La2CP3 in Imm2, on the lattice of La2B3C / optB88-vdW / mean density of states in a window of roughly ±0.2 eV centred on E<sub>F</sub> 0.411 states/eV per atom